Calculated properties

According to r²SCAN, Nb6ZnBi2 in No. 189 (at the lattice parameters of Zr6ZnBi2) has an avg. NN distance rNN of 2.759 Å and a Nb-site bond distance averaged over the first neighbor shell of 3.179 Å.
At the PBEsol level, a 2D form of NpSO5 shows an avg. NN distance rNN of 1.637 Å, a thickness between the outermost atoms of 3.257 Å, a unit cell dimension a of 4.272 Å, a unit-cell edge length b of 9.364 Å and a mean distance between the sulfur site and the 3 closest atoms of 1.553 Å.
At the PBEsol level, YAu4Ga in No. 65 (at the lattice parameters of YCu4Ga) shows an avg. NN distance rNN of 2.526 Å and an Au-site bond distance averaged over the first neighbor shell of 2.512 Å.
At the r²SCAN level, ordered Cd0.6Zn0.4Te in No. 8 (ε_biax = +1.6% in the (100) plane, all other strains zero) shows an avg. NN distance rNN of 2.730 Å, a shortest center-to-vertex distance in the Zn coordination polyhedron of 2.661 Å and a maximum distance from Zn to its first-shell neighbors of 2.722 Å.
At the HSE06 level, Sr3Al3Ge2NbO14 in No. 150 (at the lattice parameters of Sr3Ga3Ge2NbO14) shows an avg. NN distance rNN of 1.875 Å and a mean distance between the aluminum site and the 4 closest atoms of 1.784 Å.
According to r²SCAN, Tl2InBr4Cl in No. 107 (at the lattice parameters of Cs2InBr4Cl) has an avg. NN distance rNN of 2.757 Å and a mean distance between the thallium site and the 10 closest atoms of 3.892 Å.
At the r²SCAN level, FeCo3Ni in P21/m (on the lattice of FeCo3Pt) shows an avg. NN distance rNN of 2.509 Å and a mean distance between the nickel site and the 12 closest atoms of 2.571 Å.
According to r²SCAN, HgS in No. 221 (at the lattice parameters of PbS) has an avg. NN distance rNN of 3.150 Å and a mean distance between the mercury site and the 8 closest atoms of 3.150 Å.
At the r²SCAN level, ZrTaBSn in No. 156 (at the lattice parameters of ZrTaCSn) shows an avg. NN distance rNN of 2.446 Å and a mean distance between the boron site and the 6 closest atoms of 2.283 Å.
According to r²SCAN, karrooite (MgTi2O5) (ε_biax = +1.6% in the (010) plane, all other strains zero) has an avg. NN distance rNN of 1.905 Å, a shortest center-to-vertex distance in the O coordination polyhedron of 1.815 Å and a maximum distance from O to its first-shell neighbors of 2.221 Å.
At the PBEsol level, LuB12 in No. 225 (remark: doubtful) shows an avg. NN distance rNN of 1.779 Å, a unit cell dimension a of 7.415 Å and a mean distance between the lutetium site and the 24 closest atoms of 2.755 Å. As measured, it has a = 7.464 Å (UB12 type).
According to PBEsol, W4CoGaS8 in No. 216 (at the lattice parameters of Cr4CoGaS8) has an avg. NN distance rNN of 2.194 Å and a mean distance between the tungsten site and the 6 closest atoms of 2.435 Å.